Simulation summary

| Formula | Space group | System | Theory | Remark | Result |
|---|---|---|---|---|---|
| monoclinic Hf2RhIrAs2 | Pm | Hf vacancy, site 1a at 0 0 0 | r²SCAN with HSE06 band edges | - | zero-phonon line for hole capture in charge state 0 0.33 eV; lattice reorganization energy λ (h⁺ capture, initial q = 0) 0.10 eV; free-to-bound emission peak (radiative hole capture, initial q = 0) 0.23 eV; 300 K emission peak width (FWHM) for capture of a VBM hole by the 0 charge state 0.17 eV |
| black P | - | dilute Mn dopant | r²SCAN+rVV10 | it replaces P | solution energy relative to the elemental solute 0.68 eV; ΔH_soln (at solute saturation) 2.55 eV; solute misfit volume -1.3 Å³ per solute atom; solute magnetic moment 3.9 μ_B |